[r2SCAN+rVV10 on rescaled rev-vdW-DF2 geometries] subsurface interstitial P under the Ru(0001) surface, 1.7 P atoms/nm², most stable site 2.15 to 4.3 Å deep (remark: the same calculation in rev-vdW-DF2 missed its lab check on pure metals): solution energy of phosphorus with respect to gaseous PH3 less 3/2 H2 (exothermic negative) = 3.55 eV, relative energy vs. surface P = 5.82 eV
[r2SCAN+rVV10 on rescaled rev-vdW-DF2 geometries] Cu(111) with subsurface interstitial Cl, 2.0 Cl atoms/nm², most stable site 2.15 to 4.3 Å deep (remark: the same calculation in rev-vdW-DF2 missed its lab check on pure metals; a whole plane shifted sideways, so it may depend on the slab's size; metastable, as a structure with a displaced host atom lies lower): energy change on inserting one Cl atom into the solid from gaseous HCl with evolution of ½ H2 gas (negative if energy is released) = 4.07 eV, relative energy vs. surface Cl = 5.41 eV